DFT results

Calculations on LaTaN<sub>2</sub>O (Ima2) with r2SCAN-L yield an electron effective mass m* of 0.44 m₀. Calculations on Pb4ZnS3Se2 (R3m) with r²SCAN yield an electron effective mass m* of 0.28 m₀. With HISS, we obtain for NaAgF<sub>2</sub> (P2<sub>1</sub>/m) (remark: doubtful) an electron effective mass m* of 0.61 m₀. With GGA-PBEsol, we obtain for Sr<sub>2</sub>AgO<sub>2</sub>I (R-3m) an electron effective mass m* of 0.54 m₀. With SCAN, we obtain for MgMoO4 (Cmcm) (remark: doubtful) an electron effective mass m* of 3.06 m₀. Calculations on BaGaPO (P3m1) with GGA-PBEsol (remark: doubtful) yield an electron effective mass m* of 0.30 m₀. Calculations on LiAgAl<sub>2</sub>S<sub>4</sub> (I-42m) with r²SCAN yield an electron effective mass m* of 0.30 m₀. Calculations on Cu2AlGaO4 (P-6m2) (2 + 2 superlattice) with GGA-PBEsol yield an electron effective mass m* of 0.65 m₀. Calculations on Al<sub>5</sub>As<sub>2</sub>Sb<sub>3</sub> (R3m) with WC yield an electron effective mass m* of 0.10 m₀. With r2SCAN+rVV10, we obtain for Mg<sub>4</sub>SSe<sub>2</sub>Te (P-4m2) an electron effective mass m* of 0.23 m₀. Calculations on KLiZrF<sub>6</sub> (P312) with HSE (remark: doubtful) yield an electron effective mass m* of 5.74 m₀. With GGA-PBEsol, we obtain for Al5P3As2 (Cm) (remark: doubtful) an electron effective mass m* of 0.31 m₀. With GGA-PBEsol, we obtain for Pb<sub>2</sub>HgZn<sub>3</sub>Te<sub>6</sub> (P3m1) an electron effective mass m* of 0.50 m₀. With GGA-PBEsol, we obtain for ScAlO3 (R3c) (remark: doubtful) an electron effective mass m* of 2.73 m₀. Calculations on Li<sub>2</sub>Ga<sub>2</sub>Se<sub>3</sub>Te (C2) with r²SCAN yield an electron effective mass m* of 0.28 m₀. Calculations on Ba<sub>2</sub>CaB<sub>2</sub>Se<sub>4</sub>S<sub>2</sub> (P-1) with r²SCAN (remark: doubtful) yield an electron effective mass m* of 0.95 m₀. Calculations on FrLaS2 (P63/mmc) with r²SCAN yield an electron effective mass m* of 0.60 m₀. With HSE06+D3(BJ), we obtain for Hf<sub>2</sub>Se<sub>4</sub>Br<sub>3</sub>Cl (P1) (remark: doubtful) an electron effective mass m* of 1.48 m₀. Calculations on In<sub>2</sub>HfO<sub>5</sub> (Cmcm) with HSE yield an electron effective mass m* of 0.35 m₀. Calculations on NbPtGa (F-43m) with MS-PBEl yield an electron effective mass m* of 0.14 m₀. With GGA-PBEsol, we obtain for BaSrAlTaO<sub>6</sub> (F-43m) an electron effective mass m* of 0.80 m₀. With GGA-PBEsol, we obtain for Ba<sub>2</sub>GaTaO<sub>6</sub> (P4/mmm) (remark: doubtful) an electron effective mass m* of 0.41 m₀. Calculations on BeZnS<sub>2</sub> (Pmc2<sub>1</sub>) with GGA-PBEsol (remark: doubtful) yield an electron effective mass m* of 0.38 m₀. With r²SCAN, we obtain for K2SICl3Br2 (Fmm2) an electron effective mass m* of 0.43 m₀. Calculations on KLiNb<sub>2</sub>O<sub>6</sub> (R3m) with M11-L yield an electron effective mass m* of 0.95 m₀. With r2SCAN-L, we obtain for RbAg<sub>2</sub>F<sub>3</sub> (Immm) an electron effective mass m* of 0.49 m₀. Calculations on Sr<sub>2</sub>In<sub>2</sub>O<sub>2</sub>Te<sub>3</sub> (C2/m) with GGA-PBEsol yield an electron effective mass m* of 1.05 m₀. With GGA-PBEsol, we obtain for RbY<sub>2</sub>TlSe<sub>4</sub> (P-6m2) an electron effective mass m* of 0.65 m₀. With HSE, we obtain for Be<sub>3</sub>CdSe<sub>2</sub>Te<sub>2</sub> (R3m) an electron effective mass m* of 0.22 m₀. With AK13, we obtain for TlNbO<sub>4</sub> (Pnc2) an electron effective mass m* of 0.96 m₀. Calculations on Rb<sub>2</sub>YScSe<sub>4</sub> (P2/m) with r²SCAN (remark: doubtful) yield an electron effective mass m* of 0.68 m₀. Calculations on Cd5ZnSe3Te3 (P3m1) with GGA-PBEsol (remark: doubtful: the gap is so narrow that the bands may be inverted) yield an electron effective mass m* of 0.05 m₀.